First-principles data

r²SCAN gives F1 Na2 S2 V1 [No. 12] a density of electronic states g(E) within roughly 0.4 eV on either side of the Fermi level of 0.312 states/eV per atom and a maximum local spin moment of 1.670 Bohr magnetons.